crystal & space group & method & longitudinal acoustic velocity (polycrystalline average) [km s⁻¹] & polycrystalline transverse sound velocity [km s⁻¹] & Θ$_D$ (elastic) [K] \\
\hline
Hf$_6$In$_2$S & Fm$\bar{3}$m, #225 & PET-OMAD-S+D3(BJ) (machine-learned potential) & 3.628 & 1.706 & 209.7 \\
CsRbNbCl$_4$Br$_2$ & I$\bar{4}$m2, #119 & DFT-PBEsol & 2.406 & 1.346 & 143.7 \\
Nb$_4$Co$_2$Ag & Cmmm, #65 & DFT-HSE06 & 6.082 & 3.361 & 448.9 \\
Pt$_7$Ni$_4$ & P$\bar{1}$, #2 & DFT-PBEsol & 4.577 & 2.215 & 310.9 \\